First-principles data

Sc-Mo-Ru compound Sc3MoRu4 (P4/mmm), Mössbauer hyperfine parameters of 99Ru
functional: DFT (r2SCAN)
site-averaged isomer shift δ_IS (rel. to Ru metal): -0.06 mm/s

Zr-Ru-Bi compound Zr2Ru3Bi2 (R3m), Mössbauer hyperfine parameters of 99Ru
functional: DFT (r2SCAN)
site-averaged isomer shift δ_IS (rel. to Ru metal): -0.59 mm/s

Ta-Co-Ru compound Ta6CoRu5 (C2/m), Mössbauer hyperfine parameters of 99Ru
functional: DFT (r2SCAN)
site-averaged isomer shift δ_IS (rel. to Ru metal): 0.04 mm/s

Zr5Ru6Ga (Immm), 99Ru Mössbauer spectrum
functional: DFT (r2SCAN)
site-averaged isomer shift δ_IS (rel. to Ru metal): -0.18 mm/s

strontium bismuth ruthenium oxide (SrBi3Ru4O14) (C2), Mössbauer hyperfine parameters of 99Ru
functional: DFT (r2SCAN)
site-averaged isomer shift δ_IS (rel. to Ru metal): -0.25 mm/s

cesium cobalt ruthenium fluoride (CsCoRuF6) (P-1), Mössbauer hyperfine parameters of 99Ru
functional: DFT (r2SCAN)
site-averaged isomer shift δ_IS (rel. to Ru metal): -0.78 mm/s

Ta-Ru-Rh compound Ta4Ru5Rh (C2/m), Mössbauer hyperfine parameters of 99Ru
functional: DFT (r2SCAN)
site-averaged isomer shift δ_IS (rel. to Ru metal): -0.04 mm/s

Sc-Ni-Ru compound Sc4NiRu3 (P4/mmm), Mössbauer hyperfine parameters of 99Ru
functional: DFT (r2SCAN)
site-averaged isomer shift δ_IS (rel. to Ru metal): -0.08 mm/s

manganese ruthenium gallium germanide (Mn2Ru4GaGe) (R-3m), Mössbauer hyperfine parameters of 99Ru
functional: DFT (r2SCAN)
site-averaged isomer shift δ_IS (rel. to Ru metal): -0.41 mm/s

aluminum ruthenium oxide (AlRu2O6) (P321), Mössbauer hyperfine parameters of 99Ru
functional: DFT (r2SCAN)
site-averaged isomer shift δ_IS (rel. to Ru metal): -0.14 mm/s

Ni-Ru-Ir compound NiRu4Ir5 (P4/mmm), Mössbauer hyperfine parameters of 99Ru
functional: DFT (r2SCAN)
site-averaged isomer shift δ_IS (rel. to Ru metal): -0.11 mm/s

Hf5VRu4 (P4/mmm), 99Ru Mössbauer spectrum
functional: DFT (r2SCAN)
site-averaged isomer shift δ_IS (rel. to Ru metal): -0.09 mm/s

HfZr2Ru5Si2 (P4/mbm), 99Ru Mössbauer spectrum
functional: DFT (r2SCAN)
site-averaged isomer shift δ_IS (rel. to Ru metal): -0.26 mm/s

Ti-Fe-Ru compound Ti4FeRu3 (Pmmm), Mössbauer hyperfine parameters of 99Ru
functional: DFT (r2SCAN)
site-averaged isomer shift δ_IS (rel. to Ru metal): 0.07 mm/s

Y-Zr-Ru compound YZrRu (P-62m), Mössbauer hyperfine parameters of 99Ru
functional: DFT (r2SCAN)
site-averaged isomer shift δ_IS (rel. to Ru metal): 0.23 mm/s

Hf-Ru-Ga compound HfRu4Ga3 (Pmmm), Mössbauer hyperfine parameters of 99Ru
functional: DFT (r2SCAN)
site-averaged isomer shift δ_IS (rel. to Ru metal): -0.49 mm/s